Calculated properties

r²SCAN+rVV10 gives the (11-20) face of CdS (R3m) (CdS-terminated, with CdS beneath) a scalar surface stress ½ Tr f (positive if tensile) of 0.2 N/m.
r²SCAN with HSE06 band edges predicts that a F dopant on an O site (F_O) in NdGa3(BO3)4 (R32) (9e site at (0.85, 0, 0.5), most favorable growth conditions for the defect) (remark: further charges may be stable) has a midgap formation energy of 0.90 eV.
DFT-HSE06 gives a Si-on-Zn antisite defect (Si_Zn) in chalcopyrite ZnSiAs2 an ε(2+/1+) − E_v of 1.10 eV, an E_c − ε(2+/1+) of 0.66 eV, an ε(1+/0) − E_v of 1.28 eV and an E_c − ε(1+/0) of 0.48 eV.
DFT-r2SCAN predicts that a dilute B solute on Si's site in C40 TaSi2 (P6222) has a dissolution energy at saturation of 1.85 eV and a volume change of the host lattice of -5.6 Å³ per solute atom.
DFT-HSE06 gives the (11-20) surface of BaGe7P12 (R-3) (ending in Ge over P, from the bulk band edges) an E_vac − E_CBM of 3.5 eV.
r²SCAN+rVV10 predicts that a neutral Nb vacancy in monoclinic NbTe2 (C2/m) (site 4i at 0.36 0 0.71, Nb-rich) has an E_f of 3.1 eV.
DFT-HSE06 predicts that a Bi vacancy (V_Bi) in trigonal Mg3Bi2 (remark: further charges may be stable) has an ε(1+/0) − E_v of 0.24 eV and an E_c − ε(1+/0) of 0.00 eV.
DFT-r2SCAN predicts that the (001) surface of La2RhIn8 (P4/mmm) (ending in 2 In over LaIn) has an E_vac − E_F of 4.2 eV.